Relaxed structures from a DFT study of Ga on In's site in InAl3P4 (P-43m)

They can include metastable forms and reference structures, such as a clean host or a free molecule. Learned potentials proposed many of the starting structures, and made any amorphous part.

A periodic cell (Al36GaIn11P48), relaxed in r2SCAN:
96
Lattice="5.5794 11.1589 5.5794 5.5794 5.5794 -11.1589 -5.5794 11.1589 -5.5794" pbc="T T T"
P 1.378 18.114 -15.356
Al 0.011 13.973 -13.974
P 1.456 15.286 -12.613
Al 2.813 8.35 -11.152
In -0.003 11.167 -11.159
Al 2.791 13.951 -11.158
In 0.001 16.75 -11.165
Al 2.789 19.524 -11.156
P 4.128 9.707 -9.704
P 1.46 12.621 -9.696
P -1.447 15.287 -9.71
P 4.127 15.288 -9.705
P 1.458 18.194 -9.697
P 4.132 20.863 -9.71
Al 2.815 5.585 -8.396
Al -0.005 8.378 -8.363
Al 5.582 8.352 -8.393
Al 2.789 11.155 -8.367
Al 0.002 13.956 -8.365
Al 5.581 13.952 -8.37
Al 2.789 16.735 -8.365
Al 5.581 19.526 -8.366
Al 2.794 22.314 -8.373
Al -2.813 11.163 -8.341
P 4.124 23.795 -7.061
P 4.12 7.046 -7.046
P 1.453 9.707 -7.028
P 7.04 9.686 -7.047
P -1.463 12.628 -7.039
P 4.118 12.623 -7.041
P 1.45 15.294 -7.02
P 7.036 15.284 -7.034
P 4.116 18.199 -7.034
P 7.044 20.848 -7.028
P 1.451 20.87 -7.031
Al 2.794 2.796 -5.584
In 0.001 5.588 -5.582
Al -2.812 8.395 -5.57
Al 2.796 8.376 -5.579
In -0.005 11.169 -5.581
In 5.597 11.171 -5.594
Al -2.817 13.926 -5.578
Al 2.79 13.953 -5.577
Al 8.398 13.977 -5.583
In 5.585 16.748 -5.58
In -0.014 16.75 -5.562
Al 2.782 19.531 -5.574
P 9.791 15.366 -4.206
P 1.465 7.042 -4.121
P -1.452 9.707 -4.123
P 4.139 9.715 -4.132
P 1.461 12.615 -4.124
P 7.063 12.633 -4.127
P -1.47 15.264 -4.124
P 4.129 15.291 -4.128
P 1.452 18.213 -4.097
P 7.034 18.204 -4.116
P 4.103 20.87 -4.111
Al 0.007 2.771 -2.766
Al -2.783 5.571 -2.784
Al 2.793 5.575 -2.792
Al 0.002 8.372 -2.789
Al 5.582 8.373 -2.79
Al -2.81 11.155 -2.81
Al 2.793 11.156 -2.793
Al 0.002 13.945 -2.793
Al 5.585 13.952 -2.797
Al 2.786 16.735 -2.786
Al -0.007 19.556 -2.763
P 1.458 4.126 -1.454
P -1.458 7.042 -1.459
P 4.118 7.044 -1.462
P 1.456 9.709 -1.454
P -1.473 12.621 -1.474
P 4.123 12.62 -1.465
P 7.05 15.29 -1.476
P -1.467 18.196 -1.466
P 4.098 18.213 -1.456
P 1.448 15.284 -1.449
P 1.375 20.939 -1.373
Ga 0.002 0.007 -0.002
In 0.002 5.585 -0.001
Al 2.788 8.372 0.001
In 0 11.172 -0.001
In 5.579 11.17 0.004
Al 2.791 13.947 0
In -0.001 16.753 -0.001
P 1.458 7.04 1.458
P 4.125 9.707 1.453
P 1.475 12.616 1.474
P 7.044 12.622 1.46
P 4.131 15.268 1.463
P 1.466 18.191 1.463
Al 2.785 5.572 2.783
Al 2.815 11.154 2.815
P 4.2 12.543 4.201
